First-principles data

crystal; system; functional; remark; apparent activation energy relative to the separated reactants [eV]; ΔE_TS = E_TS(with inhibitor) − E_TS(without inhibitor), best site on each surface [eV]
bare Ru(0001); "reaction RuO4 → RuO3* + O* at a full inhibitor layer of butyltrihydroxysilane (bound by Si(nBu)(OH)3 → SiC4H11O3* + ½ H2; 5.1 per nm²), less one molecule per cell,, 1.57 nm² cell"; rev-vdW-DF2//r²SCAN+rVV10; "not checked against measurements; from a constrained structure, not a true saddle; the reference layer relaxed to a lower form; the top may be a constrained point on the way into the layer"; -0.10; 4.44